PBEsol run on Nb2RhGa in Pmmm, (110) surface, 6.9 Å film finished: DOS within ~0.2 eV of EF = 0.822 states/eV per atom
PBE run on hexagonal nickel(II) telluride finished: DOS within ~0.2 eV of EF = 0.635 states/eV per atom
PBE run on Ag2CuSn in Pmmn, (100) surface, 9.4 Å film (remark: doubtful) finished: DOS within ~0.2 eV of EF = 0.349 states/eV per atom
PBEsol run on Ni₃CoSi₂ in #11, (010) face, 7.3 Å film finished: DOS within ~0.2 eV of EF = 0.704 states/eV per atom